Simulation summary

At the r²SCAN+rVV10 level, C5H15NO6P2 (P-1) shows a C45 of 1.5 GPa, a C46 of -0.4 GPa and a C56 of 0.4 GPa.